First-principles data

Formula	Symmetry	System	Functional	Remark	Result
In<sub>2</sub>Pt<sub>10</sub>AsP	Pmmm	neutral antisite P on the In sublattice, cell size N<sub>atoms</sub> = 28	optB88-vdW	-	N(E) within ~0.4 eV of E<sub>F</sub> 0.319 states/eV per atom
Sn<sub>5</sub>CuO<sub>6</sub>	P4mm	substitutional Ga on the Sn site (site 3 of 5), dopant: Ga, 10%	rev-vdW-DF2	-	N(E) within ~0.4 eV of E<sub>F</sub> 0.174 states/eV per atom
NiCoGeSi<sub>3</sub>	R3m	substitutional Mn on the Ni site, on 1 of 4 sublattice sites	r²SCAN	-	N(E) within ~0.4 eV of E<sub>F</sub> 0.304 states/eV per atom; DOS spin polarization near E<sub>F</sub> -14.44 %; total spin moment m<sub>s</sub> of the cell 1.868 μB; largest local magnetic moment (spin contribution) 1.747 μB
CoNb<sub>4</sub>Si	P4/mcc	substitutional As on the Si site, on 1 of 4 sublattice sites	GGA-PBEsol	-	N(E) within ~0.4 eV of E<sub>F</sub> 0.884 states/eV per atom
NbWS2Se2	Pm	P substituting for S (site 1 of 4), 12.5% P	r²SCAN+rVV10	-	N(E) within ~0.4 eV of E<sub>F</sub> 0.475 states/eV per atom
CdAuLi<sub>2</sub>	Fm-3m	substitutional Hg on the Au site, dopant: Hg, 25%	LDA	doubtful	N(E) within ~0.4 eV of E<sub>F</sub> 0.335 states/eV per atom
Sn<sub>2</sub>Ir	Fm-3m	-	GGA-PBE	-	N(E) within ~0.4 eV of E<sub>F</sub> 0.446 states/eV per atom
CrNdSrO<sub>4</sub>	I4mm	-	GGA-PBEsol	-	N(E) within ~0.4 eV of E<sub>F</sub> 0.897 states/eV per atom; DOS spin polarization near E<sub>F</sub> 98.20 %; largest local magnetic moment (spin contribution) 3.007 μB
ordered Hf<sub>0.5</sub>Zr<sub>0.5</sub>W<sub>2</sub>	F-43m	neutral antisite W on the Zr sublattice, cell size N<sub>atoms</sub> = 24	GGA-PBE	-	N(E) within ~0.4 eV of E<sub>F</sub> 0.474 states/eV per atom
NbSiC<sub>2</sub>	P3m1	substitutional Ta on the Nb site, on 1 of 9 sublattice sites	GGA-PBE	-	N(E) within ~0.4 eV of E<sub>F</sub> 0.450 states/eV per atom
SiC	C2	neutral Si-on-C antisite (site 3 of 3), 30-atom cell	GFN1-xTB (tight binding)	-	N(E) within ~0.4 eV of E<sub>F</sub> 0.145 states/eV per atom
Pd<sub>3</sub>Pb<sub>2</sub>As	R-3m	neutral antisite Pd on the Pb sublattice, cell size N<sub>atoms</sub> = 24	GGA-PBE	-	N(E) within ~0.4 eV of E<sub>F</sub> 0.478 states/eV per atom
ordered Hf<sub>0.25</sub>Ti<sub>0.75</sub>Si	Pm	-	LDA	-	N(E) within ~0.4 eV of E<sub>F</sub> 0.384 states/eV per atom
ReMo<sub>3</sub>S<sub>6</sub>Se<sub>2</sub>	Cm	neutral vacancy on the Mo sublattice (site 2 of 3), cell size N<sub>atoms</sub> = 24	PBE+D3(BJ)	doubtful: it relaxed to a cell whose proportions differ from the given one's by over 8%	N(E) within ~0.4 eV of E<sub>F</sub> 0.408 states/eV per atom
NbTiB<sub>2</sub>	Amm2	-	AM05	-	N(E) within ~0.4 eV of E<sub>F</sub> 0.421 states/eV per atom
delta-tungsten monocarbide	-	-1.5% biaxial strain in the (0001) plane	GGA-PBEsol	doubtful: the average over energy may be far from the value at the Fermi level itself, and can even change the other way	N(E) within ~0.4 eV of E<sub>F</sub> 0.143 states/eV per atom